DFT results

r2SCAN+rVV10 on r2SCAN geometries predicts that the recoil ejection of SiCl3 from the surface of Si(111), with one H on each top Si atom, then modified (added HCl: 5.2 per nm²) (kick along the outward normal to the group SiCl3 as a whole, which has 1 Si-Si bond to the surface and whose Si lies 1.72 Å below the highest atom, 1.15 nm² cell at 0 K) (remark: the same calculation in r2SCAN missed its lab check on differences between elements' cohesive energies) has an energy required to fully detach neutral SiCl3 without re-optimisation of either fragment of 3.39 eV.